Calculated properties

HSE06 gives Fr2DyAgF6 (space group Fm-3m) (remark: 4f levels left out) a calculated direct gap E$_g$^dir of 5.38 eV, a calculated band gap including spin-orbit coupling of 5.02 eV and a calculated minimum direct band gap with spin-orbit coupling of 5.29 eV.
r2SCAN gives Al$_3$Cu$_2$NiHfY$_2$ (space group Amm2, #38) a number of electrons in occupied 4d states per Y atom of 2.2, a normalized first moment of the occupied Y 4d projected density of states about E$_F$ of -2.11 eV, a number of electrons in occupied 5d states per Hf atom of 3.0, a normalized first moment of the occupied Hf 5d projected density of states about E$_F$ of -2.10 eV, a number of electrons in occupied 3d states per Ni atom of 8.9 and a normalized first moment of the occupied Ni 3d projected density of states about E$_F$ of -2.10 eV.
r2SCAN+U gives Mn3O2(BO3) (space group P2/m) an average QTAIM atomic volume of Mn of 9.1 Å3, an average QTAIM atomic volume of B of 1.6 Å3 and an average QTAIM atomic volume of O of 12.8 Å3.
r2SCAN+U predicts that Bi2Co2O7 (space group Fd-3m) has a minimum Co–O interatomic distance of 1.92 Å and a minimum Bi–O interatomic distance of 2.15 Å.
r2SCAN predicts that HgCaO$_2$ (space group R$\bar{3}$m, #166) has an elastic constant C$_{11}$ of 99.9 GPa, an elastic constant C$_{12}$ of 38.5 GPa, an elastic constant C$_{13}$ of 56.5 GPa, an elastic constant C$_{33}$ of 265 GPa, an elastic constant C$_{44}$ of 2.6 GPa and an elastic constant C$_{14}$ of -0.8 GPa.
r2SCAN predicts that GaZn$_6$Ir$_2$ (space group C2/m, #12) has an average QTAIM atomic volume of Ir of 19.6 Å3, an average QTAIM atomic volume of Zn of 12.3 Å3 and an average QTAIM atomic volume of Ga of 11.5 Å3.
r2SCAN predicts that MgGeP (space group R$\bar{3}$m, #166) has a N_4s(E$_F$) of Ge in states/(eV·Ge atom) of 0.006, a N_4p(E$_F$) of Ge in states/(eV·Ge atom) of 0.051 and a N_3p(E$_F$) of P in states/(eV·P atom) of 0.059.
r2SCAN predicts that Al$_2$RhMgBa (space group P4/mmm, #123) has an average interband dielectric loss factor ε″ over the 800–2500 nm band of 10.
r2SCAN gives Ti$_4$Bi$_4$BaO$_{15}$ (space group I4/mmm, #139) an E_above_hull of 54 meV atom⁻¹, an E$_{coh}$ of 5.49 eV/atom, a ρ$_{calc}$ of 7.74 g cm⁻³ and a spin-orbit-corrected formation energy per atom of -2.385 eV/atom. As measured, Ti4Bi4BaO15 (bismuth layer structure) has a density of 7.473 g/cm³ (theoretical (X-ray) density).
r2SCAN gives AlPt$_6$Nb (space group P4/mmm, #123) a total DOS at the Fermi energy calculated with SOC of 0.19 per eV per atom and an atomisation energy per atom including spin-orbit effects of 5.81 eV/atom.
r2SCAN predicts that In$_3$Pt$_2$RhY$_3$ (space group P$\bar{6}$2m, #189) has an average interband dielectric loss factor ε″ over the 800–2500 nm band of 29.
r2SCAN gives Ag$_2$Mg$_3$Sr$_3$ (space group Pnma, #62) a minimum Mg–Ag interatomic distance of 2.87 Å, a minimum Sr–Ag interatomic distance of 3.37 Å and a minimum Sr–Mg interatomic distance of 3.38 Å.